Simulation summary

DFT-r2SCAN run on rearranged form of bare monoclinic HfO2(001), then modified (added HCl: 0.9 per nm²), recoil ejection of H from the surface, kick along the outward normal to the H atom, which has 1 H-O bond to the surface and is outermost, 1.06 nm² cell at 0 K (remark: not checked against measurements) finished: ΔE for removal of neutral H to infinity (all atoms frozen) = 5.31 eV